Simulation summary

| crystal | symmetry | method | remark | result |
|---|---|---|---|---|
| Fe5Ni4 | No. 139 | r2SCAN | - | maximum atomic magnetic moment μ_max 2.95 μ_B; μ0M 1.94 T; magnitude of the spin polarization at the Fermi level 58 %; energy change from FM to the most stable non-FM ordering 34 meV per magnetic atom |
| Dy2Fe12Al5 | R3m | r2SCAN | 4f moments left out | maximum atomic magnetic moment μ_max 2.77 μ_B; μ0M 1.24 T; magnitude of the spin polarization at the Fermi level 28 %; energy change from FM to the most stable non-FM ordering 23 meV per magnetic atom |
| K3CoBr5 | No. 62 | r2SCAN+U+rVV10 | - | maximum atomic magnetic moment μ_max 2.57 μ_B; μ0M 0.00 T; energy change from FM to the most stable non-FM ordering -1 meV per magnetic atom |
| potassium manganate(VI) | No. 62 | r2SCAN+U | the magnetic order is undecided | maximum atomic magnetic moment μ_max 0.81 μ_B; μ0M 0.10 T; energy change from FM to the most stable non-FM ordering 0.0 meV per magnetic atom |